Simulation summary

At the r²SCAN on r²SCAN+rVV10 geometries level, a surface Ir atom (bonded to 9 Ir, and to I of the adsorbate; 0.1 Å above the adsorbate-free surface's top heavy atom; one of 2 alike) beside intact adsorbed SiH2I2 on pristine Ir(111) (surface coverage 0.98 nm⁻²) (remark: at best metastable, as a reacted form is lower) shows a ground-state q_Bader(Ir) of -0.08 e and a Bader charge on core-ionised Ir, counting the hole's positive charge of -0.23 e.